DFT results

| formula | symmetry | case | theory | remark | result |
|---|---|---|---|---|---|
| clean (110) facet of Mo | - | reaction MoO2Cl2 → MoO2Cl* + Cl* at a full inhibitor layer of 1-hexyne (bound by BuCCH → C6H9* + ½ H2; 5.9 per nm²), A = 1.54 nm², P = 10 Pa | transition-state theory on optB88-vdW//r²SCAN+rVV10 | not checked against measurements; from a constrained structure, not a true saddle; the inhibitors move aside, over an unknown barrier; the product can fall back, so it assumes a further step that takes 1 s; the top may be a constrained point on the way into the layer; with estimated vibrations | log10 of the site-normalized net reaction rate in s⁻¹ at 250 °C, with competing channels neglected -18.6; log10 of the site-normalized net reaction rate in s⁻¹ at 400 °C, with competing channels neglected -16.3; log10 of the site-normalized net reaction rate in s⁻¹ at 550 °C, with competing channels neglected -15.9 |
| rutile GeO<sub>2</sub> | No. 136 | V<sub>Ge</sub>, defect charge of -4 | DFT (r2SCAN) | - | mean Bader charge on the 4 O atoms in the lower-valued of 2 groups at 2.0 Å from the defect centre -1.27 e; 2-atom average QTAIM charge for the higher-valued of 2 kinds of O site 2.0 Å from the defect centre -1.20 e; average Bader charge of 2 Ge atoms 2.7 Å from the defect center 2.58 e; average Bader charge of 8 Ge atoms 3.4 Å from the defect center 2.56 e |
| Σ7 (41-50)[0001] symmetric tilt grain boundary in hcp Ru | - | - | DFT-PBEsol | not checked against measurements | separation work 5.21 J/m^2 |
| gas-phase fragmentation of the loose ion–neutral complex NH<sub>2</sub>Cl⁻ to Cl⁻ + NH<sub>2</sub> | - | - | ωB97M-V//ωB97X-D3(BJ) | not checked against measurements | fragmentation energy at 0 K 0.45 eV |